First-principles data

Ti substituting for Si at the coincidence interface of tetragonal MoSi2(110) with Ta-terminated WC-type TaN(0001) (most stable site, one solute atom per 0.71 nm², matched at 4:9 surface cells, rotated by 0.1°, TaN strained by 2.8% and 2.5%) was studied in r2SCAN meta-GGA (remark: an idealized interface, with no sites tried inside the TaN), where its r_min(Ti–Si) measured from the solute equals 2.52 Å, its r_min(Ti–Mo) measured from the solute equals 2.66 Å, its r_min(Ti–Ta) measured from the solute equals 2.72 Å, its Bader charge of solute Ti equals 1.21 e, its local magnetic moment of the Ti solute from Hirshfeld analysis equals 0.00 Bohr magnetons and its Voronoi cell volume of the Ti solute equals 14.8 Å^3.